thermal ALD of CoSi2 on Si-terminated CoSi2(111) from CoCp(CO)2, then SiH3N(CH3)2, doses: 10 Pa for 2 s then 100 Pa for 10 s, with 5 s purges by a mean-field microkinetic model on optB88-vdW//rev-vdW-DF2 (worse than guessing on published processes) (remark: this model missed its lab check; growth from the precursor alone may be false; the model has no sink for the precursor's carbon, so any that stays limits growth; no growth of CoSi2, with solid C favoured; that may be false, as this functional puts deposition too far uphill) -> net number of Co atoms deposited per unit area per cycle at 400 °C 0.035 atoms/nm², net number of Si atoms deposited per unit area per cycle at 400 °C 0.069 atoms/nm²
thermal ALD of CoSi on Co/Si-terminated CoSi(100) from CoCp2, then SiH3N(CH3)2, doses: 10 Pa for 2 s then 100 Pa for 10 s, with 5 s purges by a mean-field microkinetic model on optB88-vdW//rev-vdW-DF2 (worse than guessing on published processes) (remark: this model missed its lab check; growth from the precursor alone may be false; the model has no sink for the precursor's carbon, so any that stays limits growth; no growth of CoSi, with solid Si3N4 favoured; that may be false, as this functional puts deposition too far uphill) -> net number of Co atoms deposited per unit area per cycle at 100 °C 0.00 atoms/nm², net number of Si atoms deposited per unit area per cycle at 100 °C 0.00 atoms/nm²
thermal ALD of Co on Co(0001) from Co(acac)2, then AlH3(N(CH3)3), doses: 10 Pa for 2 s then 100 Pa for 10 s, with 5 s purges, acac: acetylacetonate by a mean-field microkinetic model on r²SCAN+rVV10//rev-vdW-DF2 (worse than guessing on published processes) (remark: this model missed its lab check; the model has no sink for the precursor's carbon, so any that stays limits growth; the precursor may be bound too weakly, as this method favours another spin; saturation is unsure, as dense layers rebuild the surface; the cycles deposit an excess of the co-reactant's metal, with solid Al2O3 favoured; the co-reactant alone keeps depositing its own metal) -> net number of Co atoms deposited per unit area per cycle at 100 °C 0.00 atoms/nm²